According to rev-vdW-DF2, AlCl3 on clean TiC(100) (coverage 0.82 per nm², intact) has a min. d(Al–C), adsorbate Al to surface C of 2.01 Å.